Calculated properties

amorphous indium-zinc oxide (2:1 In:Zn), O atom (bonded to 3 In; 2.63 Å from the defect) at interstitial H (charge -1; as H on metal; nearest metals Zn at 1.6 Å, In at 2.1 Å, In at 3.1 Å, In at 3.6 Å and Zn at 3.6 Å) by HSE06 on r²SCAN geometries (remark: such values missed their lab check; a learned potential made the glass; usually not the lowest form at this charge) -> ¹⁷O quadrupolar coupling constant C_Q 4.39 MHz
a-InGaZnO4 model prepared by cooling at 3 K/ps, O atom (bonded to 2 In, 1 Ga and 1 Zn at 1.85 to 2.31 Å), pristine structure from quench run 4 by HSE06 on r²SCAN geometries (remark: such values missed their lab check; a learned potential made the glass) -> ¹⁷O quadrupolar coupling constant C_Q 2.69 MHz
amorphous indium-zinc oxide (1:5 In:Zn), O atom (bonded to 1 In and 3 Zn; 3.67 Å from the defect) at an O vacancy holding two H (charge +2; as one H on metal and a hydroxyl; the missing O was bonded to 1 In and 3 Zn; nearest metals Zn at 1.9 Å, Zn at 2.2 Å, In at 2.3 Å, Zn at 2.8 Å and Zn at 3.1 Å) by DFT (r2SCAN) (remark: such values missed their lab check; a learned potential made the glass) -> ¹⁷O quadrupolar coupling constant C_Q -2.97 MHz, ηQ 0.47
amorphous indium-zinc oxide (5:1 In:Zn), O atom (bonded to 3 In and 1 Zn; 2.78 Å from the defect) at an O vacancy holding one H (charge +1; as H on metal; the missing O was bonded to 3 In and 1 Zn; nearest metals In at 2.0 Å, Zn at 2.5 Å, In at 2.6 Å, In at 2.8 Å and In at 3.0 Å) by HSE06 on r²SCAN geometries (remark: such values missed their lab check; a learned potential made the glass) -> ¹⁷O quadrupolar coupling constant C_Q 4.19 MHz
amorphous phase of In-Ga-Zn-O with 4:2:3 cation stoichiometry, O atom (bonded to 2 In, 1 Ga and 1 Zn; 3.75 Å from the defect) at interstitial H (charge -1; as H on metal; nearest metals In at 1.8 Å, Zn at 1.8 Å, Ga at 2.8 Å, In at 2.9 Å and Zn at 3.0 Å) by HSE06 on r²SCAN geometries (remark: such values missed their lab check; a learned potential made the glass; usually not the lowest form at this charge) -> ¹⁷O quadrupolar coupling constant C_Q 2.42 MHz
amorphous Ga-Zn oxide (Ga:Zn = 1:1), O atom (bonded to 1 Ga and 2 Zn; 2.37 Å from the defect) at an O vacancy holding one H (charge +1; as H on metal; the missing O was bonded to 2 Ga and 2 Zn; nearest metals Zn at 1.8 Å, Zn at 2.0 Å, Ga at 2.5 Å, Zn at 3.0 Å and Ga at 3.0 Å) by HSE06 on r²SCAN geometries (remark: such values missed their lab check; a learned potential made the glass) -> ¹⁷O quadrupolar coupling constant C_Q 5.83 MHz
amorphous phase of In-Ga-Zn-O with 2:1:2 cation stoichiometry, O atom (bonded to 1 Ga and 2 Zn; 3.26 Å from the defect) at an O vacancy (charge +2; the missing O was bonded to 1 In, 1 Ga and 1 Zn; nearest metals Zn at 2.3 Å, Ga at 2.7 Å, In at 3.0 Å, In at 3.1 Å and Ga at 3.4 Å) by DFT (r2SCAN) (remark: such values missed their lab check; a learned potential made the glass) -> ¹⁷O quadrupolar coupling constant C_Q 4.02 MHz, ηQ 0.35
amorphous phase of In-Ga-Zn-O with 2:1:1 cation stoichiometry, O atom (bonded to 1 In, 1 Ga and 2 Zn at 1.84 to 2.64 Å), pristine structure from quench run 4 by r²SCAN with semicore states (remark: such values missed their lab check; a learned potential made the glass) -> ¹⁷O quadrupolar coupling constant C_Q -4.24 MHz
amorphous indium-zinc oxide (1:1 In:Zn), O atom (bonded to 1 In and 3 Zn; 3.09 Å from the defect) at an O vacancy holding one H (charge +1; as H on metal; the missing O was bonded to 4 In; nearest metals In at 2.1 Å, In at 2.2 Å, In at 2.2 Å, In at 2.4 Å and Zn at 3.5 Å) by LAK on r²SCAN geometries (remark: such values missed their lab check; a learned potential made the glass) -> ¹⁷O quadrupolar coupling constant C_Q -1.04 MHz
amorphous phase of In-Ga-Zn-O with 5:1:6 cation stoichiometry, O atom (bonded to 1 In and 2 Zn at 1.89 to 2.09 Å), pristine structure from quench run 3 by LAK on r²SCAN geometries (remark: such values missed their lab check; a learned potential made the glass) -> ¹⁷O quadrupolar coupling constant C_Q 4.46 MHz
Ga2O3 in the amorphous phase, O atom (bonded to 3 Ga; 2.33 Å from the defect) at an O vacancy holding two H (charge 0; as two H on metals; the missing O was bonded to 4 Ga; nearest metals Ga at 1.8 Å, Ga at 2.1 Å, Ga at 2.2 Å, Ga at 2.3 Å and Ga at 3.2 Å) by LAK on r²SCAN geometries (remark: such values missed their lab check; a learned potential made the glass) -> ¹⁷O quadrupolar coupling constant C_Q 4.05 MHz
amorphous phase of In-Ga-Zn-O with 3:1:2 cation stoichiometry, O atom (bonded to 2 In and 1 Ga; 3.35 Å from the defect) at an O vacancy (charge 0; the missing O was bonded to 1 In and 3 Zn; nearest metals In at 1.7 Å, Zn at 2.0 Å, Zn at 2.3 Å, Zn at 2.5 Å and Zn at 3.4 Å) by LAK on r²SCAN geometries (remark: such values missed their lab check; a learned potential made the glass; it may ionize in a larger cell) -> ¹⁷O quadrupolar coupling constant C_Q 4.59 MHz
amorphous Ga-Zn oxide (Ga:Zn = 1:5), O atom (bonded to 4 Zn at 1.89 to 2.19 Å), defect-free, quenched sample 1 by DFT (r2SCAN) (remark: such values missed their lab check; a learned potential made the glass) -> ¹⁷O quadrupolar coupling constant C_Q -3.22 MHz, ηQ 0.69
amorphous indium-gallium oxide (1:1 In:Ga), O atom (bonded to 2 In and 1 Ga at 1.92 to 2.24 Å), pristine structure from quench run 1 by r²SCAN with semicore states (remark: such values missed their lab check; a learned potential made the glass) -> ¹⁷O quadrupolar coupling constant C_Q 3.76 MHz
amorphous phase of In-Ga-Zn-O with 1:3:2 cation stoichiometry, O atom (bonded to 2 Ga; to 1 In and 2 Ga without the defect; 2.54 Å from the defect) at interstitial H (charge -1; as a hydroxyl; nearest metals Ga at 2.4 Å, Ga at 2.4 Å, In at 2.6 Å, In at 2.6 Å and Ga at 3.0 Å) by LAK on r²SCAN geometries (remark: such values missed their lab check; a learned potential made the glass; it may ionize in a larger cell; metals trap two of the electrons, and in HSE06 such forms are almost never as stable as charge +1) -> ¹⁷O quadrupolar coupling constant C_Q -4.08 MHz
amorphous phase of In-Ga-Zn-O with 1:1:2 cation stoichiometry, O atom (bonded to 2 In and 2 Zn at 1.95 to 2.13 Å), pristine structure from quench run 1 by HSE06 on r²SCAN geometries (remark: such values missed their lab check; a learned potential made the glass) -> ¹⁷O quadrupolar coupling constant C_Q 2.17 MHz
amorphous phase of In-Ga-Zn-O with 3:1:1 cation stoichiometry, O atom (bonded to 4 In; 3.17 Å from the defect) at an O vacancy (charge +2; the missing O was bonded to 2 In, 1 Ga and 1 Zn; nearest metals Zn at 2.1 Å, In at 2.5 Å, In at 2.5 Å, Ga at 2.7 Å and In at 3.5 Å) by DFT (r2SCAN) (remark: such values missed their lab check; a learned potential made the glass; includes a lasting rearrangement of the glass) -> ¹⁷O quadrupolar coupling constant C_Q -2.21 MHz, ηQ 0.52
amorphous phase of In-Ga-Zn-O with 2:1:3 cation stoichiometry, O atom (bonded to 1 In and 3 Zn; 3.21 Å from the defect) at an O vacancy (charge 0; the missing O was bonded to 1 In, 1 Ga and 2 Zn; nearest metals Ga at 1.7 Å, In at 1.9 Å, Zn at 2.0 Å, Zn at 2.6 Å and Ga at 2.8 Å) by DFT (r2SCAN) (remark: such values missed their lab check; a learned potential made the glass; it may ionize in a larger cell) -> ¹⁷O quadrupolar coupling constant C_Q -3.28 MHz, ηQ 0.76
amorphous phase of In-Ga-Zn-O with 2:2:1 cation stoichiometry, O atom (bonded to 1 In and 2 Ga; to 2 In and 2 Ga without the defect; 2.91 Å from the defect) at interstitial H (charge +1; as a hydroxyl; nearest metals Ga at 2.5 Å, Ga at 2.5 Å, In at 2.6 Å, Ga at 2.7 Å and In at 3.1 Å) by LAK on r²SCAN geometries (remark: such values missed their lab check; a learned potential made the glass) -> ¹⁷O quadrupolar coupling constant C_Q 4.72 MHz
amorphous Ga-Zn oxide (Ga:Zn = 2:1), O atom (bonded to 2 Ga and 1 Zn; 2.97 Å from the defect) at an O vacancy holding one H (charge +1; as H on metal; the missing O was bonded to 3 Ga; nearest metals Ga at 1.8 Å, Ga at 2.0 Å, Ga at 2.3 Å, Zn at 3.2 Å and Ga at 3.3 Å) by LAK on r²SCAN geometries (remark: such values missed their lab check; a learned potential made the glass) -> ¹⁷O quadrupolar coupling constant C_Q 5.52 MHz
amorphous phase of In-Ga-Zn-O with 1:4:1 cation stoichiometry, O atom (bonded to 1 In, 1 Ga and 1 Zn; 2.90 Å from the defect) at an O vacancy holding one H (charge +1; as H on metal; the missing O was bonded to 3 Ga; nearest metals Ga at 1.8 Å, Ga at 2.3 Å, Ga at 2.8 Å, Ga at 3.0 Å and Ga at 3.1 Å) by LAK on r²SCAN geometries (remark: such values missed their lab check; a learned potential made the glass) -> ¹⁷O quadrupolar coupling constant C_Q 5.27 MHz
amorphous indium-gallium oxide (2:1 In:Ga), O atom (bonded to 3 In and 1 Ga; 3.37 Å from the defect) at interstitial H (charge +1; as a hydroxyl; nearest metals Ga at 2.5 Å, Ga at 2.6 Å, Ga at 2.6 Å, In at 2.8 Å and In at 2.9 Å) by HSE06 on r²SCAN geometries (remark: such values missed their lab check; a learned potential made the glass) -> ¹⁷O quadrupolar coupling constant C_Q 2.65 MHz
amorphous gallium-zinc oxide (5:1 Ga:Zn), O atom (bonded to 3 Ga; 2.63 Å from the defect) at interstitial H (charge -1; as H on metal; nearest metals Ga at 1.5 Å, Ga at 1.8 Å, Ga at 3.0 Å, Ga at 3.1 Å and Ga at 3.2 Å) by DFT (r2SCAN) (remark: such values missed their lab check; a learned potential made the glass; usually not the lowest form at this charge) -> ¹⁷O quadrupolar coupling constant C_Q 4.88 MHz, ηQ 0.66
amorphous indium-gallium oxide (3:1 In:Ga), O atom (bonded to 3 In and 1 Ga; 2.82 Å from the defect) at an O vacancy (charge 0; the missing O was bonded to 3 In and 1 Ga; nearest metals In at 1.9 Å, In at 2.2 Å, In at 2.5 Å, Ga at 3.1 Å and Ga at 3.5 Å) by DFT (r2SCAN) (remark: such values missed their lab check; a learned potential made the glass; it may ionize in a larger cell; includes a lasting rearrangement of the glass) -> ¹⁷O quadrupolar coupling constant C_Q -2.73 MHz, ηQ 0.48
amorphous phase of In-Ga-Zn-O with 1:2:1 cation stoichiometry, O atom (bonded to 2 In and 1 Ga; 2.92 Å from the defect) at an O vacancy holding one H (charge +1; as H on metal; the missing O was bonded to 3 In and 1 Ga; nearest metals In at 1.9 Å, In at 2.5 Å, In at 2.6 Å, Ga at 2.7 Å and Zn at 3.0 Å) by HSE06 on r²SCAN geometries (remark: such values missed their lab check; a learned potential made the glass; includes a lasting rearrangement of the glass) -> ¹⁷O quadrupolar coupling constant C_Q 4.52 MHz